MoSi2-type AlCr2, -1% [100] uniaxial strain by HSE12 -> calculated band gap 0.00 eV
Sn4CaSe5 [#166], applied [0001]–[11-20] shear of +3.6% by HSE06 -> calculated band gap 0.22 eV
LaRhH6 [R-3m] by HSE06 -> calculated band gap 2.68 eV
Sn3Rh7 [#12], 3 GPa by revTPSS -> calculated band gap 0.00 eV
Ga2Ca3CdAg2S8 [#1], 8 GPa by HSE06 -> calculated band gap 3.03 eV
AlPt3Mg4 [#123] by HSE06 -> calculated band gap 0.00 eV
VRbS2O8 [#12] by HSE06 -> calculated band gap 2.80 eV
HfSe3 [P21/m] by HSE06+D3(BJ) -> calculated band gap 1.02 eV [measured: optical gap = 1.02 eV (ZrSe3 type, diffuse reflectance spectroscopy)]
Mn3Al [P4/mmm] by LDA -> calculated band gap 0.00 eV
TlCs2Br3 [#71] by HSE06 -> calculated band gap 4.65 eV
Sc5YN6 [P4/mmm] by SCAN -> calculated band gap 0.35 eV
Ru2CoSi [F-43m] by optB88-vdW -> calculated band gap 0.00 eV
CH3N3O2S [P-1], +1% uniaxial strain along [001] by r2SCAN+rVV10 -> calculated band gap 4.46 eV
Cu3I2ClBr6 [#12] by HSE06 -> calculated band gap 0.00 eV
Cd3BeSe2Te2 [#25], same cell size and shape as BeHg3Se2Te2 by revM11 -> calculated band gap 5.74 eV
SnMnMg [#129], AFM, alternating (110) planes by r2SCAN -> calculated band gap 0.00 eV
Cu2Al3 [P-3m1], +1.6% biaxial strain in the (10-10) plane, other dimensions held by r2SCAN+D3(BJ) -> calculated band gap 0.00 eV
ZrLiCsF6 [#149], biaxial ε_∥ = -1.5%, (0001) plane by GW (G0W0@r2SCAN) -> calculated band gap 10.73 eV
Mo3B4 [#71] by HSE06 -> calculated band gap 0.00 eV
Bi2Ag2Pb2Se3S3 [#6] by M05 -> calculated band gap 2.34 eV
CoWAs2 [P63/mmc] by r2SCAN -> calculated band gap 0.00 eV
SnNbTiHf [#99] by r2SCAN+SOC -> calculated band gap 0.00 eV
Sn2SrSe3 [#71], +2.4% strain along the [010] axis, no transverse cell relaxation by HSE06 -> calculated band gap 1.02 eV
B4N2PAs [#8], same cell size and shape as B4N2PSb by HSE06 -> calculated band gap 0.00 eV